Calculated properties

Q: What does DFT-r2SCAN give for Mn2CoB2 (Cmmm, #65)?
A: The energy of formation is -0.37 eV per atom.

Task: estimate the DFT-r2SCAN result for Mn3Ni9Ga3Al (Pm-3m, #221).
Answer: energy of formation -0.37 eV per atom